Calculated properties

With r²SCAN, we obtain for Pca2₁ HfO2 with 18.8% Pr on cation sites, compensated by vacancies on 4.69% of O sites (stress-free, one quasi-random Hf26Pr6O61 cell, single domain, axis 1 the long one and 3 along the polarization as counted from fluorite) (remark: not checked against measurements; the polar phase is strongly distorted) an elastic constant C11 of 332 GPa, an elastic constant C22 of 356 GPa, an elastic constant C33 of 354 GPa, an elastic constant C23 of 131 GPa, an elastic constant C13 of 111 GPa and an elastic constant C12 of 127 GPa.
With HSE06, we obtain for Be/Hf co-substituted wurtzite GaN with cation-site fractions of 16.7% Be and 16.7% Hf (stress-free, one quasi-random Ga32Be8Hf8N48 cell, single domain) (remark: not checked against measurements) an elastic constant C11 of 303 GPa, an elastic constant C12 of 132 GPa, an elastic constant C13 of 120 GPa, an elastic constant C33 of 282 GPa and an elastic constant C44 of 91 GPa.
Calculations on the polar Pca2₁ phase of HfO2 with 3.12 cat.% Mg and 6.25 cat.% Nb (stress-free, one quasi-random Hf29Nb2MgO64 cell, single domain, axis 1 the long one and 3 along the polarization as counted from fluorite) with r²SCAN+rVV10 (remark: not checked against measurements) yield an elastic constant C11 of 393 GPa, an elastic constant C22 of 408 GPa, an elastic constant C33 of 398 GPa, an elastic constant C23 of 130 GPa, an elastic constant C13 of 111 GPa and an elastic constant C12 of 149 GPa.
Calculations on the polar Pca2₁ phase of Hf0.5Zr0.5O2 with 12.5 cat.% Sc and 6.25 cat.% W (stress-free, one quasi-random Hf13Zr13Sc4W2O64 cell, single domain, axis 1 the long one and 3 along the polarization as counted from fluorite) with LDA (remark: not checked against measurements) yield an elastic constant C11 of 373 GPa, an elastic constant C22 of 382 GPa, an elastic constant C33 of 373 GPa, an elastic constant C23 of 127 GPa, an elastic constant C13 of 114 GPa and an elastic constant C12 of 147 GPa.
With r²SCAN+rVV10, we obtain for Si-doped wurtzite Zn0.67Mg0.33O with Si on 2.08% of cation sites and charge-compensating vacancies on 2.08% of cation sites (stress-free, one quasi-random Zn30Mg16SiO48 cell, single domain) (remark: not checked against measurements) an elastic constant C11 of 190 GPa, an elastic constant C12 of 110 GPa, an elastic constant C13 of 100 GPa, an elastic constant C33 of 181 GPa and an elastic constant C44 of 41 GPa.
With HSE06, we obtain for ZrO2:S in the polar Pca21 orthorhombic phase, 1.56% anion-site substitution (stress-free, Zr32O63S cell, single domain, axis 1 the long one and 3 along the polarization as counted from fluorite) (remark: not checked against measurements) an elastic constant C11 of 346 GPa, an elastic constant C22 of 386 GPa, an elastic constant C33 of 374 GPa, an elastic constant C23 of 125 GPa, an elastic constant C13 of 95 GPa and an elastic constant C12 of 134 GPa.
With r²SCAN+rVV10, we obtain for cation–anion codoped Pca2₁ HfO2 (Y on 3.12% of cation sites, H on 1.56% of anion sites) (stress-free, one quasi-random Hf31YO63H cell, single domain, axis 1 the long one and 3 along the polarization as counted from fluorite) (remark: not checked against measurements) an elastic constant C11 of 403 GPa, an elastic constant C22 of 412 GPa, an elastic constant C33 of 401 GPa, an elastic constant C23 of 133 GPa, an elastic constant C13 of 119 GPa and an elastic constant C12 of 156 GPa.
With LDA, we obtain for polar orthorhombic (Pca21) Hf0.5Zr0.5O2 with Pr on 12.5% of the cation sites and compensating vacancies on 3.12% of the O sites (stress-free, one quasi-random Hf14Zr14Pr4O62 cell, single domain, axis 1 the long one and 3 along the polarization as counted from fluorite) (remark: not checked against measurements) an elastic constant C11 of 338 GPa, an elastic constant C22 of 370 GPa, an elastic constant C33 of 367 GPa, an elastic constant C23 of 138 GPa, an elastic constant C13 of 130 GPa and an elastic constant C12 of 154 GPa.
Calculations on Pca2₁ Hf0.75Zr0.25O2 with 12.5% Y on cation sites, compensated by vacancies on 3.12% of O sites (stress-free, one quasi-random Hf21Zr7Y4O62 cell, single domain, axis 1 the long one and 3 along the polarization as counted from fluorite) with PBEsol (remark: not checked against measurements) yield an elastic constant C11 of 328 GPa, an elastic constant C22 of 369 GPa, an elastic constant C33 of 373 GPa, an elastic constant C23 of 130 GPa, an elastic constant C13 of 114 GPa and an elastic constant C12 of 142 GPa.